{"formula": "Ga3BaNaP4", "sg": "P-43m, #215", "xc": "rSCAN", "remark": "doubtful: it includes the strain energy of another functional's geometry", "formation energy [eV per atom]": -0.2}
{"formula": "Nb2Si3C5", "sg": "Imm2, #44", "xc": "PET-MAD-S 1.6 (machine-learned potential)", "formation energy [eV per atom]": 0.0}